{"compound": "β-Si3N4", "space_group": "P63/m", "system": "interstitial Be, in the lowest form on its migration path", "method": "HSE06", "remark": "a rival form or path lies close; not checked against measurements", "lowest principal value of the elastic dipole (positive if it expands the crystal) (charge +2, Fermi level at the valence band top) [eV]": 3.2, "middle principal value of the elastic dipole (positive if it expands the crystal) (charge +2, Fermi level at the valence band top) [eV]": 10.0, "highest principal value of the elastic dipole (positive if it expands the crystal) (charge +2, Fermi level at the valence band top) [eV]": 10.5}
{"compound": "amorphous InGaZnO_x (In/Ga/Zn molar ratio 4/1/1)", "system": "O atom (neighbours Ga at 1.83 Å (which has 4 O), In at 2.10 Å (5 O), In at 2.14 Å (5 O)), quenched, defect-free, sample ID 2, 1 eV broadening applied, energy calibrant: measured ZnO peak", "method": "r2SCAN with a full core hole", "remark": "not checked against measurements; a learned potential made the glass", "peak cross-section of the O K-edge absorption (1st of 4 peaks) [Mb]": 0.79, "peak cross-section of the O K-edge absorption (2nd of 4 peaks) [Mb]": 0.82, "peak cross-section of the O K-edge absorption (3rd of 4 peaks) [Mb]": 0.96, "peak cross-section of the O K-edge absorption (4th of 4 peaks) [Mb]": 0.31}
{"compound": "hydroxylated alpha-Al2O3 (0001) carrying 15.3 × 10¹⁴ bridging OH/cm²", "system": "band of the bend of OH bonded to two Al (mixed with the bend of OH bonded to two Al and Hf; the higher in wavenumber of 2 such; 5 modes per cell) at the reacting site after the step O-H* + HfI4 → O-HfI3* + HI, in-plane cell area of 1.4 nm²", "method": "r2SCAN+rVV10", "remark": "the product may have lower forms", "share of the named motion in the band [%]": 71}
{"compound": "reaction MoCp(CO)* → Mo(Cp)* + CO* on Mo(321)", "method": "rev-vdW-DF2", "remark": "this method missed its lab check; the barrier may be far too high, as the path may not begin at the reactant's lowest pose", "activation barrier from the adsorbed reactant [eV]": 0.77}
{"compound": "pseudomorphic Hf on clean TaC(100)", "method": "r2SCAN+rVV10", "biaxial misfit strain (positive if stretched) (against fcc (100) at the same volume per atom) [%]": 0.0}
{"compound": "wurtzite AlN with 41.7% Sc on the cation sublattice", "system": "(0001) film, ε_xx = ε_yy = +1%, single SQS cell (Al28Sc20N48)", "method": "PBEsol", "remark": "the same calculation in r2SCAN+rVV10 missed its lab check; functionals disagree widely", "electromechanical coupling kt² [%]": 44.3}
{"compound": "free-standing (100) slab of polar orthorhombic (Pca21) HfO2 with 2 cation layers", "system": "polar axis ∥ c, adsorbate-free", "method": "LDA on r2SCAN+rVV10 geometries", "remark": "not checked against measurements", "energy of the crystal that it was cut from relative to the bulk monoclinic (P21/c) phase [meV per cation]": 48.6}
{"compound": "aqueous conversion of [Mn(O2)(H2O)4]⁺ (distorted octahedral, quintet, ligand bound by 2 O) to [Mn(O2)(H2O)5]⁺ (pentagonal bipyramidal, quintet, ligand bound by 2 O)", "system": "balanced by liquid water; ligand, in any protonation state: peroxide", "method": "LC-ωPBE-D3(BJ)/SMD//B3LYP-D4 with no outer waters", "remark": "not checked against measurements; spin-contaminated", "standard Gibbs energy change at 25 °C [kJ/mol]": 16.1}